First-principles data

LAK on r2SCAN geometries gives an O atom (bonded to 4 Zn at 1.89 to 2.03 Å) (the higher in coupling of 2 such) in a-InGaZnO (In:Ga:Zn = 5:1:6) (defect-free, melt-quenched sample 2) (remark: such values missed their lab check; a learned potential made the glass) a ¹⁷O QCC (C_Q) of 2.09 MHz.

HSE06 on r2SCAN geometries gives an O atom (bonded to 1 In, 1 Ga and 1 Zn; 1.77 Å from the defect) at interstitial H (charge +1; as a hydroxyl; nearest metals Ga at 2.3 Å, Zn at 2.4 Å, Ga at 2.8 Å, In at 3.1 Å and Zn at 3.2 Å) in amorphous In-Ga-Zn oxide (In:Ga:Zn = 4:2:3) (remark: such values missed their lab check; a learned potential made the glass; the sign means little, as η is near 1) a ¹⁷O QCC (C_Q) of -3.89 MHz.

r²SCAN predicts that an O atom (bonded to 4 In; 3.29 Å from the defect) at an O vacancy holding two H (charge +2; as one H on metal and a hydroxyl; the missing O was bonded to 4 In; nearest metals In at 2.1 Å, In at 2.5 Å, In at 2.8 Å, In at 2.9 Å and In at 3.5 Å) in a-In2O3 (remark: such values missed their lab check; a learned potential made the glass) has a ¹⁷O QCC (C_Q) of -2.25 MHz and a η (EFG) of 0.41.

r²SCAN predicts that an O atom (bonded to 1 In, 1 Ga and 2 Zn; 3.47 Å from the defect) at interstitial H (charge +1; as a hydroxyl; nearest metals Ga at 2.3 Å, Zn at 2.6 Å, Zn at 2.7 Å, Ga at 2.9 Å and In at 3.1 Å) in underdense amorphous InGaZnO4 of density 5.53 g/cm³ (remark: such values missed their lab check; a learned potential made the glass) has a ¹⁷O QCC (C_Q) of 3.49 MHz and a η (EFG) of 0.42.

HSE06 on r2SCAN geometries gives an O atom (bonded to 1 Ga and 3 Zn at 1.83 to 2.04 Å) in amorphous In-Ga-Zn oxide (In:Ga:Zn = 1:3:6) (defect-free, quenched sample 3) (remark: such values missed their lab check; a learned potential made the glass) a ¹⁷O QCC (C_Q) of 2.79 MHz.

r2SCAN with semicore states gives an O atom (bonded to 1 In and 2 Ga at 1.89 to 2.25 Å) in a-In-Ga-O (cation ratio In:Ga = 1:2) (defect-free, melt-quenched sample 2) (remark: such values missed their lab check; a learned potential made the glass) a ¹⁷O QCC (C_Q) of -3.17 MHz.

r²SCAN gives an O atom (bonded to 1 In, 1 Ga and 1 Zn at 1.87 to 2.22 Å) in a-InGaZnO (In:Ga:Zn = 2:1:3) (defect-free, melt-quenched sample 2) (remark: such values missed their lab check; a learned potential made the glass) a ¹⁷O QCC (C_Q) of 4.26 MHz and a η (EFG) of 0.62.

LAK on r2SCAN geometries predicts that an O atom (bonded to 3 Ga at 1.88 to 1.99 Å) in a-Ga2O3 (defect-free, melt-quenched sample 4) (remark: such values missed their lab check; a learned potential made the glass) has a ¹⁷O QCC (C_Q) of -5.10 MHz.

LAK on r2SCAN geometries predicts that an O atom (bonded to 2 In and 1 Zn at 1.91 to 2.10 Å) in a-InGaZnO (In:Ga:Zn = 4:1:1) (defect-free, melt-quenched sample 2) (remark: such values missed their lab check; a learned potential made the glass; the sign means little, as η is near 1) has a ¹⁷O QCC (C_Q) of 3.54 MHz.

r²SCAN predicts that an O atom (bonded to 1 In, 1 Ga and 1 Zn; 2.57 Å from the defect) at an O vacancy holding one H (charge +1; as H on metal; the missing O was bonded to 1 In, 1 Ga and 2 Zn; nearest metals Ga at 1.8 Å, Zn at 1.9 Å, In at 2.4 Å, Zn at 2.6 Å and Ga at 3.6 Å) in amorphous In-Ga-Zn oxide (In:Ga:Zn = 1:3:2) (remark: such values missed their lab check; a learned potential made the glass) has a ¹⁷O QCC (C_Q) of 5.60 MHz and a η (EFG) of 0.21.

LAK on r2SCAN geometries predicts that an O atom (bonded to 1 In and 2 Ga at 1.80 to 2.22 Å) in a-In-Ga-O (cation ratio In:Ga = 1:5) (defect-free, melt-quenched sample 1) (remark: such values missed their lab check; a learned potential made the glass) has a ¹⁷O QCC (C_Q) of 5.18 MHz.

r²SCAN predicts that an O atom (bonded to 3 In and 2 Zn; to 2 In and 2 Zn without the defect; 3.39 Å from the defect) at an O vacancy holding one H (charge +1; as H on metal; the missing O was bonded to 2 In and 1 Zn; nearest metals In at 2.0 Å, Zn at 2.1 Å, In at 2.2 Å, In at 3.1 Å and Zn at 3.7 Å) in amorphous In-Zn oxide (In:Zn = 1:1) (remark: such values missed their lab check; a learned potential made the glass; the sign means little, as η is near 1) has a ¹⁷O QCC (C_Q) of 1.28 MHz and a η (EFG) of 0.99.

r²SCAN predicts that an O atom (bonded to 1 Ga and 2 Zn; 2.93 Å from the defect) at interstitial H (charge -1; as H on metal; nearest metals Zn at 1.7 Å, Ga at 1.9 Å, Ga at 2.5 Å, Ga at 2.8 Å and Zn at 3.1 Å) in a-InGaZnO (In:Ga:Zn = 1:2:1) (remark: such values missed their lab check; a learned potential made the glass; usually not the lowest form at this charge; includes a lasting rearrangement of the glass) has a ¹⁷O QCC (C_Q) of 5.06 MHz and a η (EFG) of 0.31.

r²SCAN gives an O atom (bonded to 1 In, 1 Ga and 1 Zn at 1.83 to 2.12 Å) in a-InGaZnO (In:Ga:Zn = 5:1:3) (defect-free, melt-quenched sample 2) (remark: such values missed their lab check; a learned potential made the glass) a ¹⁷O QCC (C_Q) of 4.53 MHz and a η (EFG) of 0.26.

LAK on r2SCAN geometries gives an O atom (bonded to 4 Zn; 2.72 Å from the defect) at an O vacancy (charge 0; the missing O was bonded to 1 In and 3 Zn; nearest metals Zn at 1.6 Å, Zn at 1.8 Å, In at 1.9 Å, Zn at 3.1 Å and Zn at 3.2 Å) in a-In-Zn-O (cation ratio In:Zn = 1:3) (remark: such values missed their lab check; a learned potential made the glass; it may ionize in a larger cell) a ¹⁷O QCC (C_Q) of -1.40 MHz.

LAK on r2SCAN geometries gives an O atom (bonded to 2 Ga and 2 Zn; 3.25 Å from the defect) at an O vacancy (charge 0; the missing O was bonded to 2 In and 2 Zn; nearest metals Zn at 1.6 Å, Zn at 1.9 Å, In at 2.1 Å, In at 2.5 Å and Ga at 3.4 Å) in a-InGaZnO (In:Ga:Zn = 2:1:1) (remark: such values missed their lab check; a learned potential made the glass) a ¹⁷O QCC (C_Q) of 1.77 MHz.